Calculated properties

We ran r2SCAN on Mg2YCa (space group P4/mmm, No. 123) and found that its interband ε2 (0.5 eV) is 54, its interband ε2 (0.75 eV) is 40, its interband ε2 (1 eV) is 22, its interband ε2 (1.25 eV) is 14, its interband ε2 (1.5 eV) is 15 and its interband ε2 (2 eV) is 10.
When Fe2La5 (space group C2/c, No. 15) is calculated with r2SCAN, the plasma frequency is 1.45 eV, the rms Fermi velocity is 1.45 ×10⁵ m/s, the resistivity times mean free path is 36.5 ×10⁻¹⁶ Ω m², the lowest plasma frequency is 1.21 eV, the highest plasma frequency is 1.66 eV and the resistivity times mean free path along best axis is 28.3 ×10⁻¹⁶ Ω m².
We ran r2SCAN+rVV10 on Y4AgBiS8 (space group R3m) and found that its bulk over shear modulus is 3.70, its longitudinal sound speed is 4.52 km/s, its transverse sound speed is 2.02 km/s, its mean sound speed is 2.27 km/s, its Debye temperature is 229 K and its minimum lattice thermal conductivity is 0.54 W/(m K).
We ran r2SCAN on Sn2Sc6Ge (space group P-62m, No. 189) and found that its reflectance (450 nm) is 47 %, its reflectance (550 nm) is 47 %, its reflectance (633 nm) is 48 % and its reflectance (650 nm) is 49 %.
When Zr6CuSb2 (space group P-62m) is calculated with r2SCAN, the formation energy is -0.58 eV/atom.
When K2PtH6 (space group Fm-3m) is calculated with r2SCAN, the mean Bader charge (K) is 0.84 e, the mean Bader charge (Pt) is 0.08 e and the mean Bader charge (H) is -0.29 e.
When Sn3CaSr6N2 (space group Cmmm, No. 65) is calculated with r2SCAN, the formation energy is -0.82 eV/atom.
We ran HSE06 on Fe4Co4CaSr7O24 (space group R3m, No. 160) and found that its sizes of the largest moments within atomic spheres (Fe) is 3.49 μB, its sizes of the largest moments within atomic spheres (Co) is 2.77 μB and its sizes of the largest moments within atomic spheres (O) is 0.14 μB.
When Al5InSr5 (space group P-6m2, No. 187) is calculated with r2SCAN, the unscreened plasma energy of free electrons is 2.46 eV, the least unscreened plasma energy over polarisations is 2.38 eV, the lowest plasmon is 11.06 eV, the plasmonic quality −ε1/ε2 at 633 nm is 0.03, the sunlight absorbed by an opaque piece is 44 % and the daylight through a 10 nm film is 28 %.
When Pu2PdLi3Se6 (space group C2/m, No. 12) is calculated with r2SCAN, the magnetic moment is 0.00 μB/atom.
When C13H12F2N2O4 (space group Pc, No. 7) is calculated with r2SCAN+rVV10, the electron effective mass is 5.40 m_e.
When Zn8Ag3 (space group C2/m, No. 12) is calculated with r2SCAN, the interband ε2 (3 eV) is 8.8 and the interband ε2 (5 eV) is 2.4.
We ran r2SCAN on zinc tetracyanoplatinate (space group P42/mcm, No. 132) and found that its computed least direct gap with spin-orbit coupling is 4.20 eV.
When La2YHfAs4 (space group P2/m) is calculated with r2SCAN+rVV10, the resistivity times mean free path along worst axis is 28.1 ×10⁻¹⁶ Ω m².
We ran r2SCAN on SrCoSn3 (space group I4mm) and found that its unscreened plasma energy of free electrons is 3.35 eV, its least unscreened plasma energy over polarisations is 3.09 eV, its lowest plasmon is 13.54 eV, its plasmonic quality −ε1/ε2 at 633 nm is 0.26, its sunlight absorbed by an opaque piece is 42 % and its daylight through a 10 nm film is 27 %.
We ran r2SCAN + spin-orbit coupling on Cs2Pt(CN)4Br2 (space group C2/c) and found that its r2SCAN gap with the coupling is 2.46 eV.
We ran r2SCAN on Y8P3NSe4 (space group R-3m, No. 166) and found that its nearest neighbours (Y–N) is 2.58 Å, its nearest neighbours (Y–P) is 2.74 Å and its nearest neighbours (Y–Se) is 2.90 Å.
When Al2La3 (space group P4/mbm, No. 127) is calculated with r2SCAN, the colour CIELAB (L*) is 80, the colour CIELAB (a*) is 1, the colour CIELAB (b*) is 0.00 and the colour CIELAB (C*) is 1.
We ran r2SCAN+U on Ni2O5S (space group C2/m, No. 12) and found that its gap slope with pressure is -14.0 meV/GPa, its computed gap slope with log volume is 0.85 eV, its computed least direct gap slope with log volume is 0.88 eV, its log moment slope with log volume is 0.00 and its hydrostatic bulk modulus is 61.1 GPa.
We ran r2SCAN on AuCu4La2Si3 (space group P-4m2, No. 115) and found that its states at the Fermi level per eV per atom of its element (La 5d) is 0.58, its states at the Fermi level per eV per atom of its element (La 4f) is 0.080, its states at the Fermi level per eV per atom of its element (Cu 3d) is 0.11, its states at the Fermi level per eV per atom of its element (Au 5d) is 0.085 and its states at the Fermi level per eV per atom of its element (Si 3p) is 0.37.
When tin monoselenide (space group Cmcm, No. 63) is calculated with r2SCAN+rVV10, the hole density of states mass is 1.1 m_e, the effective density of valence states at 300 K is 3e+19 per cm³ and the distance to the next valence band is 1.14 eV.
We ran r2SCAN on PdSr8Ge2 (space group C2/m, No. 12) and found that its reflectance (450 nm) is 44 %, its reflectance (550 nm) is 40 %, its reflectance (633 nm) is 43 % and its reflectance (650 nm) is 44 %.
We ran r2SCAN+rVV10 on Bi6Au2PdNi (space group P21/c, No. 14) and found that its states at the Fermi level per eV per atom of its element (Ni 3d) is 0.43, its states at the Fermi level per eV per atom of its element (Pd 4d) is 0.24, its states at the Fermi level per eV per atom of its element (Au 5d) is 0.11, its states at the Fermi level per eV per atom of its element (Bi 6s) is 0.044 and its states at the Fermi level per eV per atom of its element (Bi 6p) is 0.51.
We ran r2SCAN on Al8ScCa3 (space group R3m, No. 160) and found that its interband ε2 (0.5 eV) is 87, its interband ε2 (0.75 eV) is 45, its interband ε2 (1 eV) is 28, its interband ε2 (1.25 eV) is 21, its interband ε2 (1.5 eV) is 17 and its interband ε2 (2 eV) is 21.